## BiOI (#166)
r2SCAN+rVV10 results
E_form: -1.0 eV atom⁻¹